Mg₃N₂ (Ia3̄, no. 206), P-for-N substitution, on the 8a site, fractional coordinates 0, 0, 0 by r2SCAN with HSE06 band edges -> free-to-bound emission linewidth at room temperature (electron capture in charge state +1) 0.40 eV